Computed values

the reaction Ti(N(CH3)2)3(Cp)* → Ti(N(CH3)2)2(Cp)* + N(CH3)2* on Si-terminated C54-TiSi2(111) precovered with 13.2 H per nm² (1.82 nm² cell) was studied in optB88-vdW//rev-vdW-DF2 (remark: the same calculation in rev-vdW-DF2 missed its lab check on clean surfaces' barriers; the surface itself rearranges; counts from the reactant's rearranged layer; the top may be too high, as its layer is in a higher form than the reactant's; the search may have missed a lower arrangement of the layer; may include a further rebuilding of the surface; it binds differently on the clean surface), where its transition-state energy relative to that on the clean surface, both referenced to the gas phase equals 1.07 eV.